Simulation summary

orthorhombic Ca2Ir3Nb4Pt [Amm2, orthorhombic]
functional: r2SCAN
remark: doubtful: the cell and its end members may not have kept one structure
E_mix (ref. CaNb2Ir2 and CaNb2Pt2, both I4/mmm): -7.305 meV/atom